Q: What does r²SCAN give for pyrochlore Y$_2$Pt$_2$O$_7$?
A: The volume per atom is 12 Å3/atom.

Task: estimate the r²SCAN result for LuGaO$_3$ (lutetium gallium oxide) (P6$_3$cm).
Answer: wavenumber of the most intense infrared band 331 cm-1, integrated molar absorption coefficient of the strongest IR band 1101 km/mol, total intensity of the IR-active modes 3420 km/mol and maximum polar LO phonon wavenumber 715 cm-1

Task: estimate the HSE result for Ba1 F1 O2 Sc1 (P4/mmm).
Answer: high-frequency dielectric constant 3.64, index of refraction (n) 1.91, birefringence δ 0.085, optical reflectivity at photon energies below E$_g$ 0.098 and electronic polarizability α$_e$ 8.07 Å³ per formula unit

Task: estimate the r²SCAN with spin–orbit coupling result for holes in ferroelectric tin hexathiohypodiphosphate.
Answer: maximum power factor per unit relaxation time (PF/τ) at 300 K 16 ×10¹⁰ W/(m K² s), maximum power factor per unit relaxation time (PF/τ) at 600 K 26 ×10¹⁰ W/(m K² s) and maximum power factor per unit relaxation time (PF/τ) at 900 K 28 ×10¹⁰ W/(m K² s)

Q: What does r²SCAN+U give for Ba$_2$ZrWO$_6$ (barium zirconium tungsten oxide) (I4/mmm) (remark: has imaginary modes)?
A: The most negative vibrational frequency of the lattice is -57 cm-1 and the highest lattice vibrational frequency is 793 cm-1.

Task: estimate the HSE06 with spin–orbit coupling result for electrons in TlScSe2 (R-3m).
Answer: thermopower S with 1e+18 carriers/cm³ at 300 K -577 uV/K, thermopower S with 1e+19 carriers/cm³ at 300 K -380 uV/K, thermopower S with 1e+20 carriers/cm³ at 300 K -192 uV/K and thermopower S with 1e+21 carriers/cm³ at 300 K -56 uV/K

Task: estimate the r²SCAN result for C2 Cs1 O6 Pr1 (P-1).
Answer: rms displacement of Cs along the a axis at 298 K 0.123 Å, Cs rms displacement from equilibrium along b, ⟨u_b²⟩^(1/2), at 298 K 0.136 Å, r.m.s. amplitude of thermal vibration of Cs along the c-axis at T = 298 K 0.139 Å, rms displacement of Pr along the a axis at 298 K 0.090 Å, Pr rms displacement from equilibrium along b, ⟨u_b²⟩^(1/2), at 298 K 0.093 Å and r.m.s. amplitude of thermal vibration of Pr along the c-axis at T = 298 K 0.083 Å

Task: estimate the r²SCAN+rVV10 result for AuAlSe$_2$ (gold aluminum selenide) (P4$_2$/m).
Answer: E_above_hull 66 meV/atom, E$_{coh}$ 3.82 eV/atom, ρ$_{calc}$ 5.77 g/cc and ΔE$_f$ with SOC -0.562 eV/atom

Task: estimate the r²SCAN with spin–orbit coupling result for Hg$_3$BeS$_4$ (mercury beryllium sulfide) (I-42m) (remark: The undoped crystal's own electrons and holes change the coefficient by 10 μV/K or more up to 10¹⁸ per cm³ at 900 K, and the second set's often at heavier doping and lower temperature too. Those values hang on the gap, and on giving electrons and holes the same relaxation time. r2SCAN usually makes a gap too narrow. HSE06 gives these bands a gap of 1.38 eV).
Answer: intrinsic Seebeck coefficient along the a axis at 600 K -495 uV/K, intrinsic Seebeck coefficient along the a axis at 900 K -322 uV/K, intrinsic c-axis thermopower at 600 K -419 uV/K and intrinsic c-axis thermopower at 900 K -268 uV/K

Task: estimate the HSE06 with spin–orbit coupling result for ScInS2 (R-3m).
Answer: relaxation-time-normalized electrical conductivity of the undoped crystal parallel to the a axis at 600 K 0.0014 ×10¹⁸ per Ω m s, relaxation-time-normalized electrical conductivity of the undoped crystal parallel to the a axis at 900 K 0.038 ×10¹⁸ per Ω m s, c-axis electrical conductivity per relaxation time σ/τ of the undoped material at 600 K 0.0040 ×10¹⁸ per Ω m s and c-axis electrical conductivity per relaxation time σ/τ of the undoped material at 900 K 0.099 ×10¹⁸ per Ω m s

Q: What does r²SCAN give for CaN$_2$ (calcium pernitride) (I4/mmm)?
A: The arithmetic mean of the phonon frequencies is 369 cm-1, the Θ$_D$ from the first moment of the phonon DOS is 708 K, the largest phonon band gap is 972 cm-1, the ZPE is 68.6 meV/atom and the specific isochoric heat capacity c$_v$ at T = 298 K is 0.876 J/g·K.

Q: What does r²SCAN+rVV10 give for As3 In4 P1 (Pmm2)?
A: The rms vibrational amplitude of indium along a single axis at T = 0 K is 0.042 Å, the rms vibrational amplitude of arsenic along a single axis at T = 0 K is 0.042 Å and the rms vibrational amplitude of phosphorus along a single axis at T = 0 K is 0.050 Å.

Task: estimate the r²SCAN with spin–orbit coupling result for electrons in CaInF5 (C2/c).
Answer: maximum power factor per unit relaxation time (PF/τ) at 300 K 3.3 ×10¹⁰ W/(m K² s), maximum power factor per unit relaxation time (PF/τ) at 600 K 9.1 ×10¹⁰ W/(m K² s) and maximum power factor per unit relaxation time (PF/τ) at 900 K 16 ×10¹⁰ W/(m K² s)

Q: What does r²SCAN with spin–orbit coupling give for electrons in Y3In3HfSe8 (R-3m) (remark: The undoped crystal's own electrons and holes change the coefficient by 10 μV/K or more up to 10¹⁹ per cm³ at 600 K and up to 10¹⁹ at 900 K, and the second set's often at heavier doping and lower temperature too. Those values, of which some even have their sign reversed, hang on the gap, and on giving electrons and holes the same relaxation time. r2SCAN usually makes a gap too narrow. HSE06 gives these bands a gap of 0.60 eV)?
A: The thermopower S with 1e+18 carriers/cm³ at 300 K is -485 uV/K, the thermopower S with 1e+19 carriers/cm³ at 300 K is -291 uV/K, the thermopower S with 1e+20 carriers/cm³ at 300 K is -117 uV/K and the thermopower S with 1e+21 carriers/cm³ at 300 K is -23 uV/K.

Task: estimate the HSE06 with spin–orbit coupling result for TlSe-type thallium indium telluride.
Answer: relaxation-time-normalized electrical conductivity of the undoped crystal at 600 K 0.0019 ×10¹⁸ per Ω m s and relaxation-time-normalized electrical conductivity of the undoped crystal at 900 K 0.050 ×10¹⁸ per Ω m s

Task: estimate the r²SCAN result for YWN3 (Cmcm).
Answer: minimum W–N interatomic distance 1.82 Å and minimum Y–N interatomic distance 2.38 Å